According to r2SCAN+rVV10, a-Ge–Se–S (8 at.% Ge, 9 at.% Se and 83 at.% S) (remark: a learned potential made the glass) has a density of 2.401 g/cm³, a Young's modulus of 10.7 GPa, a mean coordination of 2.16, a mean bond length of 2.139 Å and a formation energy of 0.00220 eV/atom.

At the r2SCAN+rVV10 level, a-Ta₀.₅₉Y₀.₂₂La₀.₁₉Ox (remark: a learned potential made the glass) shows a density of 7.181 g/cm³, a Young's modulus of 101 GPa, a mean coordination of the cations of 6.38, a mean bond length of 2.188 Å and a formation energy of -3.38 eV/atom.

At the DFT (r2SCAN) level, amorphous Co49B26Fe25 (remark: a learned potential made the glass) shows a density of 7.847 g/cm³, a mean coordination of 12.1, a mean bond length of 2.391 Å and a formation energy of -0.0118 eV/atom.

According to DFT (r2SCAN), Fe–Hf–Ge–B amorphous alloy (60 at.% Fe, 8 at.% Hf, 10 at.% Ge and 22 at.% B) (remark: a learned potential made the glass) has a density of 8.321 g/cm³, a mean coordination of 11.7, a mean bond length of 2.515 Å and a formation energy of -0.0451 eV/atom.

According to r2SCAN+rVV10, amorphous Al88Sc6Zr6 oxynitride with 29% N (remark: a learned potential made the glass) has a density of 3.341 g/cm³, a Young's modulus of 170 GPa, a mean coordination of the cations of 4.51, a mean bond length of 1.881 Å and a formation energy of -2.67 eV/atom.

At the r2SCAN+rVV10 level, amorphous La74Ti26 oxide (remark: a learned potential made the glass) shows a density of 5.803 g/cm³, a Young's modulus of 89.2 GPa, a mean coordination of the cations of 6.51, a mean bond length of 2.369 Å and a formation energy of -3.66 eV/atom.

According to r2SCAN+rVV10, a-Hf₀.₇Nb₀.₃Ox (remark: a learned potential made the glass) has a density of 7.812 g/cm³, a Young's modulus of 132 GPa, a mean coordination of the cations of 6.40, a mean bond length of 2.076 Å and a formation energy of -3.44 eV/atom.

At the r2SCAN+rVV10 level, a-Zr₀.₆₁Sr₀.₃₉Ox (remark: a learned potential made the glass) shows a density of 4.957 g/cm³, a Young's modulus of 86.8 GPa, a mean coordination of the cations of 6.31, a mean bond length of 2.311 Å and a formation energy of -3.53 eV/atom.